We ran RPA@r2SCAN on Mg2SeS [P-4m2] and found that its excess enthalpy over a mechanical mixture of F$\bar{4}$3m MgSe and F$\bar{4}$3m MgS is 10.29 meV per atom.